Computed values

At the optB88-vdW level, Sn₃HfSSe₇ (space group Cm, #8) ([010] axis strained uniaxially by +1%) shows an energy relative to the unstrained cell of 0.811 meV/atom and a uniaxial stress, positive in tension of 0.947 GPa. According to rMS-RPBEl, La₂Pd₃CuIn₄ (space group P-4m2, #115) has a density of states within about 0.2 eV of the Fermi level of 0.658 states/eV per atom. According to HSE06, NbTi2SSe5 (space group P3m1) has a density of states within about 0.2 eV of the Fermi level of 0.281 states/eV per atom. According to PBEsol, Cu3VSe2Te2 (space group I-4m2) has a volume of 23 Å³/atom. At the r²SCAN level, Ir8Cu (space group I4/mmm) shows a computed band gap of 0.0 eV. At the r2SCAN+D3(BJ) level, Pt₅PdS₁₂ (space group C2/m, #12) ([100] axis strained uniaxially by +0.8%) shows a longest distance from Pd to its first shell of neighbours of 2.395 Å and a mean transverse strain of -0.290 %. According to rSCAN, Ba₂SnGeO₆ (space group P4/mmm, #123) ((001) plane strained biaxially by +2.4%) has a volume of 13 Å³/atom. According to HSE06, LuSi₂ (space group I4₁/amd, #141) (remark: doubtful: it includes the strain energy of another functional's geometry) has an energy of formation of -0.4 eV/atom. According to r²SCAN, ordered Si₀.₅Sn₀.₅ (space group P6₃mc, #186) ((0001) plane strained biaxially by +2%) has a lattice constant a of 4.322 Å, a lattice constant c of 6.949 Å, a density of 4.337 g/cm³, a mean distance to the nearest neighbour of 2.623 Å, a shortest distance from Si to its first shell of neighbours of 2.623 Å and a longest distance from Si to its first shell of neighbours of 2.636 Å. According to r²SCAN, TiTaCu₅Pt (space group Pmm2, #25) ((001) plane strained biaxially by -1.2%) has a density of states within about 0.2 eV of the Fermi level of 0.647 states/eV per atom, an energy relative to the unstrained cell of 2.829 meV/atom and a mean in-plane stress, positive in tension of -2.777 GPa. At the PBEsol level, AuCo₂InSn₄ (space group P-3m1, #164) shows a lowest optical phonon at the zone centre (negative if imaginary) of 59.54 cm⁻¹. At the TASK level, urea (CH₄N₂O) (pressure: 4 GPa) shows a hole mass (harmonic mean over directions) of 4.977 m_e.